(101)-oriented Cr2Fe5 surface in I4/mmm, 8.4 Å thin film | PET-OMat-S (machine-learned potential) | surface energy per unit area 2.85 J m⁻²
(11-20)-oriented ordered In0.75Ga0.25Te surface in R-3m, 8.6 Å thin film | DFT-PBEsol | surface energy per unit area 0.33 J m⁻²
(10-10)-oriented Mg3Pd4Al2 surface in P-3m1, 11.3 Å thin film | HSE03 (remark: doubtful: it includes the strain energy of another functional's geometry) | surface energy per unit area 1.37 J m⁻²
(100)-oriented Cd2SnGeAs4 surface in I-4, 15.1 Å thin film | DFT-PBEsol | surface energy per unit area 0.61 J m⁻²